Simulation summary

Co atom dissolved interstitially in amorphous TiO2, q = +2, ensemble mean over amorphous models, lowest-energy site in each
functional: DFT-r2SCAN
remark: a learned potential made the glass
atoms-in-molecules (AIM) charge on Co: 1.42 e
total magnetic moment: 3 μB

layered hexagonal Al0.67Sc0.33N doped with 12.5 cat% Gd, held flat, no applied stress, one SQS realization with cell contents Al26Sc16Gd6N48
functional: HSE06 on r²SCAN+rVV10 geometries
remark: this method missed its lab check; 4f levels left out
calculated E_gap (counting any defect levels): 2.1 eV

wurtzite AlN with B on 16.7% of the cation sites, (0001) film at +3% biaxial strain, one quasi-random Al40B8N48 cell, uniform polarization reversal through the layered hexagonal structure
functional: r²SCAN+rVV10
P_s = ΔP/2 along the c axis: 132.1 μC/cm²
mean anion displacement between the two polarization states, relative to the cations: 1.084 Å
effective charge of an anion over its travel: -3.03 e

3.12 cat.% Gd + 3.12 cat.% Sc co-doped tetragonal Hf0.5Zr0.5O2 (P42/nmc) with compensating O vacancies on 1.56% of O sites, no applied stress, one SQS realization with cell contents Hf15Zr15GdScO63
functional: r²SCAN+rVV10
remark: not checked against measurements
Hill average of the bulk modulus, K_H: 190 GPa
arithmetic mean of the Voigt and Reuss shear moduli: 63 GPa

the reaction Rh(Me-amd)* → Rh* + Me-amd* on Al/Rh-terminated RhAl(110), Me-amd: N,N'-dimethylacetamidinate
functional: harmonic transition-state theory on optB88-vdW//rev-vdW-DF2
remark: the same calculation in rev-vdW-DF2 missed its lab check on barriers
log10(k_f/s⁻¹) at 200 °C: 12.1
log10(k_f/s⁻¹) at 300 °C: 12.2
log10(k_f/s⁻¹) at 400 °C: 12.3
log10(k_rev/s⁻¹) at 300 °C, per site at unit coverages: 10.8

Pt2Al3 [P-3m1, trigonal], interstitial N
functional: RPBE + defect scattering theory
remark: not checked against measurements
direction-averaged residual resistivity per atomic percent in the dilute limit: 25.7 μΩ cm per at.%

the gas-phase dissociative electron attachment e⁻ + AsMe2Ph → AsMe2 + Ph⁻
functional: B2GP-PLYP-D3(BJ)//ωB97X-D3(BJ)
remark: not checked against measurements
0 K thermochemical threshold energy: 2.21 eV

Pt_3 on NH-terminated TiN(111), NH filling every site of the next N layer, most stable 3D or vertical isomer
functional: r²SCAN+rVV10
remark: an idealized termination
minimum Pt-Pt interatomic distance in the cluster: 2.43 Å
shortest distance to a surface N atom: 2.12 Å
net atomic charge summed over the cluster, Bader method: -0.23 e
net spin magnetisation of the cluster by Hirshfeld partitioning: 0.0 μB
cluster/support interaction energy with the isolated cluster kept at its adsorbed geometry (positive for attraction): 3.01 eV

ferroelectric orthorhombic HfO2, interstitial Li, in the most stable geometry along its diffusion pathway
functional: DFT-r2SCAN
remark: not checked against measurements
minimum principal component of the elastic dipole tensor, charge state +1, Fermi level at the valence band maximum (positive for expansion): 3.1 eV
middle principal elastic dipole moment at charge +1, Fermi level at VBM (sign convention: positive expands the crystal): 4.5 eV
maximum eigenvalue of the elastic dipole tensor P_ij for q = +1 and E_F = E_VBM (positive = expansive): 11.6 eV

Si-doped antipolar orthorhombic Pbca HfO2 with 6.25% of the cation sites occupied by Si, epitaxially strained to the (111) plane of the polar phase at +1% biaxial strain, in its own lowest-energy orientation, single Hf30Si2O64 SQS
functional: DFT-r2SCAN
remark: not checked against measurements
energy referenced to the polar Pca21 film: 34.1 meV per formula unit

fcc La, r2SCAN-optimized geometry
functional: DFT-HSE06
remark: the structure isn't fully relaxed; the lattice has imaginary phonons at 295 K in one or more functionals
ρλ at constant λ: 8.61 ×10⁻¹⁶ Ω m²

Y at the position of one Al atom in amorphous Al2O3 between Mo(110) electrodes, interface 1, 2.7 Å from the electrode's outer plane, site bound to 4 O, 8.9×10¹³ /cm²
functional: LAK
remark: one site in one model
defect-to-electrode electron transfer (Bader charge analysis): -0.35
atoms-in-molecules (AIM) net charge on the yttrium atom: 2.19 e

InGaZnO4 quenched into the amorphous state at 3 K ps⁻¹, O vacancy holding one H (charge 0; as H on metal; the missing O was bonded to 3 In; nearest metals In at 2.1 Å, In at 2.1 Å, In at 2.2 Å, Zn at 2.9 Å and Ga at 3.5 Å)
functional: DFT-HSE06
remark: not checked against measurements; a learned potential made the glass; it may ionize in a larger cell
E_q − ½(E_(q−1) + E_(q+1)) (> 0: charge state q never stable): 0.74 eV

abstraction SnCl4(g) + H(g) → SnCl3(g) + HCl(g)
functional: ωB97X-D3(BJ)
doublet TS entropy relative to isolated reactants (T = 298 K, p = 1 bar): -76.7 J/(mol K)
ZPE contribution to ΔH‡ relative to the separated reactants on the doublet surface: 1.9 kJ/mol

surface-fluorinated wurtzite ZnO(10-10), θ(F) = 11.9 nm⁻², ligand transfer F* + SiCl2(CH3)2 → Cl* + SiFCl(CH3)2, which hands Cl to a top Zn atom (originally bonded to 4 F and 1 O), A = 1.34 nm² per surface cell
functional: ωB97M-V//r²SCAN+rVV10
remark: r2SCAN+rVV10 missed its lab check on barriers; a higher saddle may lie on the way; the surface is metastable, as it has a lower form
E_a from the adsorbed state: 0.61 eV
transition-state energy vs. reactants at infinite separation: -0.06 eV
reverse activation energy from the adsorbed products: 1.39 eV
overall activation energy with desorption included, taken as the largest climb from any state to a later one: 0.61 eV

dissociation of adsorbed CH3CCHC(CH2)O to adsorbed CH3CCHCCH2 and O on Sc/Si-terminated ScSi(010) (unit cell with c < a < b)
functional: harmonic transition-state theory on rev-vdW-DF2
remark: this method missed its lab check on barriers
log10(k_f/s⁻¹) at 200 °C: 4.0
log10(k_f/s⁻¹) at 300 °C: 5.5
log10(k_f/s⁻¹) at 400 °C: 6.7

a-Si3N4 slab terminated by NH2 (4.3 nm⁻²) and NH (4.3 nm⁻²), reaction OctPO3H2 → C8H18O3P* + H* (by O-H scission, opening one of the surface's Si-N bonds; OctPO3H2 = octylphosphonic acid), slab cell with a surface area of 2.33 nm²
functional: HSE06-D3(BJ)//r²SCAN+rVV10
remark: not checked against measurements; its edge-sharing tetrahedra may be unusually reactive; one patch of a glass that a learned potential made; the slab has a lower form
reaction energy from the separated reactants to the adsorbed products: -2.12 eV

ZrO2, tetragonal, S.G. P42/nmc, cation sites 3.12% Sc and 3.12% Nb, no applied stress, one SQS realization with cell contents Zr30ScNbO64
functional: r²SCAN+rVV10
mean net Bader charge of Sc: 2.14 e
mean net Bader charge of Zr: 2.70 e
mean net Bader charge of Nb: 2.85 e
mean net Bader charge of O: -1.34 e

α-Al2O3, interstitial Ir, net magnetization 0 μB (q = +3), 1 μB (q = +2), metastable geometry for q = +2
functional: DFT-r2SCAN
remark: the same atoms are lower as another defect; the carrier changes its orbital on the way; from an extrapolated curve; such barriers missed their lab check, and real ones can be far lower
classical e⁻ capture barrier (CCD curve crossing, q_initial = +3): 0.38 eV

4H-SiC [P6_3mc, hexagonal], O dopant on a C site, hexagonal C site, spin moment 0 μB in charge state +2 and 1 μB in charge state +1
functional: DD-r²SCAN
remark: such values missed their lab check
vertical transition energy for radiative electron capture, initial charge state +2: 0.75 eV
vertical defect-to-conduction-band transition energy, initial charge +1: 2.06 eV
vertical emission energy for radiative capture of a hole by the defect in charge state +1: 1.44 eV
vertical photoionisation energy for hole release from charge state +2: 2.76 eV

diamond cubic Si [Fd-3m], Ga on Si's site next to In on Si's site, charge -1, spin 1/2, about C3v symmetry, nucleus: Si with 3 Si at 2.33 to 2.34 Å and 1 In at 2.52 Å, 4.2 Å from the atom with the most spin, mean of 3 alike
functional: r²SCAN on HSE06 geometries
remark: the isotropic part lacks core polarization
²⁹Si a_iso: -9.73 MHz
²⁹Si dipolar hyperfine coupling T (A∥ = a_iso + 2T): -3.34 MHz

helium–rhodium neutral-atom pair in isolation, energies in the center-of-mass system, collision at zero impact parameter, lowest state found
functional: scalar-relativistic r²SCAN
remark: not checked against measurements
distance of closest approach r_0 at E = 1 eV: 1.532 Å
distance of closest approach r_0 at E = 3 eV: 1.301 Å
distance of closest approach r_0 at E = 10 eV: 1.071 Å
distance of closest approach r_0 at E = 30 eV: 0.854 Å
distance of closest approach r_0 at E = 100 eV: 0.622 Å
distance of closest approach r_0 at E = 300 eV: 0.4406 Å

wurtzite GaN [P63mc], Cu on Ga's site, in its lowest form at each charge
functional: DFT-HSE06
remark: a doubtful electronic state; it may have changed its form; not checked against measurements
formation energy at -2% (001) biaxial strain relative to the unstrained crystal, charge state -1, Fermi level at the valence band maximum: -39 meV

gas-phase reaction SnCl3(NHiPr) → SnHCl3 + HN=CMe2
functional: transition-state theory on ωB97M(2)//PBE0-D3(BJ)
remark: not checked against measurements
log10 of the high-pressure-limit rate constant in s⁻¹ at 200 °C: -10.9
log10 of the high-pressure-limit rate constant in s⁻¹ at 300 °C: -6.7
log10 of the high-pressure-limit rate constant in s⁻¹ at 400 °C: -3.7

nitrided SiO2 on Si0.75Ge0.25(110) strained to Si, Si atom (bonded to 3 O at 1.60 to 1.62 Å and 1 N at 1.72 Å; 0.9 Å into the amorphous SiO2 from the interface) in a stack
functional: DFT-HSE06
remark: one small model of the interface
IAO partial charge on Si in the ground state: 1.72 e

a-InGaZnO (In:Ga:Zn = 4:2:3), O atom (bonded to 1 In and 3 Zn; 3.72 Å from the defect) at an O vacancy holding one H (charge +1; as H on metal; the missing O was bonded to 1 In, 1 Ga and 1 Zn; nearest metals Ga at 1.9 Å, Zn at 2.3 Å, In at 2.6 Å, Zn at 3.0 Å and In at 3.5 Å)
functional: DFT-r2SCAN
remark: not checked against measurements; a learned potential made the glass; without the cell's charged background, about 0.2 eV higher per unit of positive charge; with the core hole its sign may differ
initial-state chemical shift of the O 1s binding energy from its mean in the defect-free film: 0.06 eV
initial-state contribution to the O 1s binding energy shift, referenced to the same atom with no defect present: 0.09 eV

bixbyite In2O3 [Ia-3], vacancy of In, charge +1, spin 1, on the In site with 6 O at a mean 2.19 Å, about C1 symmetry, nucleus: In with 5 O at 2.10 to 2.19 Å, 4.58 Å from the atom with the most spin, mean of 2 alike
functional: r²SCAN on HSE06 geometries
remark: a lower, rearranged state exists; the state is in doubt
C_Q(¹¹⁵In): 276 MHz
integrated spin magnetization in the atom's Voronoi volume: -0.001 electrons

fluorine–copper neutral-atom pair in isolation, energies in the center-of-mass system, collision at zero impact parameter, lowest state found
functional: scalar-relativistic r²SCAN
remark: not checked against measurements
distance of closest approach r_0 at E = 1000 eV: 0.3985 Å
distance of closest approach r_0 at E = 3000 eV: 0.2561 Å

ZrAl3 [I4/mmm, tetragonal], (0 0 1) surface plane, outer planes as cut: Zr/Al/Al2/Al at depths of 0.0/0.1/2.3/4.4 Å, axes: 4.0 × 4.0 × 17.3 Å
functional: RPBE//rev-vdW-DF2
remark: not checked against measurements
vacuum work function: 3.9 eV
measured: ZrAl3 (phase not stated): work function = 3.31 eV (1400 K, approximate)

Al at the position of one Hf atom in amorphous HfO2 between Pt(111) electrodes, N = 9.9×10¹³ cm⁻², a-HfO2 site coordinated to 7 O, 9.0 Å from the electrode's outermost plane at interface 2
functional: DFT-r2SCAN
remark: one site in one model; the defect moves or rebonds away from this site; includes a wider rearrangement of the stack; not checked against measurements
ΔE_f at the electrode E_F, fcc Al and hcp Hf as chemical-potential references: 4.02 eV

pristine Mo(110), reaction MoOCl4 → MoOCl3* + Cl* at a full inhibitor layer of pyridine (bound by pyridine → C5H4N* + ½ H2; 4.6 per nm²), slab cell with a surface area of 1.54 nm²
functional: optB88-vdW//r²SCAN+rVV10
remark: not checked against measurements; a higher saddle may lie on the way; the top may be a constrained point on the way into the layer
E_TS − E(separated reactants): -0.39 eV

InGaZnO4 (R3m) with Hf on 25% of the Zn sites (3.1×10²¹ cm⁻³), crystal with Ga and Zn in separate layers, periodic array of neutral dopants, at the undoped r2SCAN lattice, no spin-orbit coupling
functional: LAK on r²SCAN geometries
remark: the same calculation in HSE06 missed its lab check
Burstein–Moss shift of the undoped host at the same electron concentration in the rigid-band approximation: 2.670 eV
Drude effective mass of the dopant-free host with as many conduction electrons, modelled with rigid bands: 0.780 m_e
bare plasma frequency ω_p of the pristine host under rigid-band n-type doping to the same carrier density: 3.29 eV